Calculated properties

| compound | space group | method | CIELAB lightness | CIELAB a* | colour coordinate b* | CIELAB chroma C* |
|---|---|---|---|---|---|---|
| MnZn2Al | P4/mmm | r2SCAN | 80 | -3 | 6 | 6 |
| Cu2LuNaP2 | P-3m1 | r2SCAN | 73 | -5 | 11 | 12 |